Calculated properties

When Sr3N2 (Ia-3) is calculated with r2SCAN meta-GGA, the r²SCAN bandgap excluding SOC is 0.71 eV.
We ran r2SCAN meta-GGA on K3Y(PO4)2 (P-3m1) and found that its electron DOS effective mass is 0.50 m_0, its effective density of states in the conduction band at room temperature is 9e+18 cm^-3, its energy distance from the lowest conduction band to the next is 0.11 eV, its hole effective mass is 7.3 m_0, its density of states effective mass of holes is 15 m_0 and its NV (300 K) is 1.4e+21 cm^-3.
We ran r2SCAN meta-GGA on Cs2Te2O5 (Pbca) and found that its avg. Bader charge (Cs) is 0.87 e, its avg. Bader charge (Te) is 2.26 e and its avg. Bader charge (O) is -1.25 e.
When Mg2AgZn3 (Fmmm) is calculated with r2SCAN meta-GGA, the interband ε2 at 0.5 eV is 120, the interband ε2 at 0.75 eV is 71, the interband ε2 at 1 eV is 38, the interband ε2 at 1.25 eV is 21, the interband ε2 at 1.5 eV is 16 and the interband ε2 at 2 eV is 28.
We ran r2SCAN meta-GGA on NdMgSn (I4/mmm) and found that its Nd 5d contribution to N(EF) in states per eV per Nd atom is 0.76, its Sn 5s contribution to N(EF) in states per eV per Sn atom is 0.011 and its Sn 5p contribution to N(EF) in states per eV per Sn atom is 0.25.
When Y3Si2O6Cl5 (C2/m) is calculated with r2SCAN meta-GGA, the shear modulus G is 30.1 GPa, the E-modulus is 77.2 GPa, the Poisson's coefficient ν is 0.28, the mass per unit volume is 3.19 g/cm3, the B is 57.9 GPa and the universal anisotropy index (5G_V/GR + KV/KR − 6) is 1.3.
We ran r2SCAN+U on NaPu2Cl8 (P-1) and found that its total magnetic moment per atom is 0.82 μB/atom.
When La2Y2Co (C2/m) is calculated with r2SCAN meta-GGA, the total magnetic moment per atom is 0.07 μB/atom.